According to r2SCAN, the (001) face of LaYScAlO₆ (P4₂, #77) (remark: may be polar) has a surface energy of 1.71 J m⁻².

At the r2SCAN level, the (210) face of NbW₉ (P1̄, #2) shows a surface energy of 3.45 J m⁻².

According to r2SCAN, the (101) face of ordered In₀.₈Ga₀.₂N (P2₁, #4) has a surface energy of 1.58 J m⁻².

According to r2SCAN, the (111) face of Hf₃TaO (Pm3̄m, #221) has a surface energy of 2.09 J m⁻².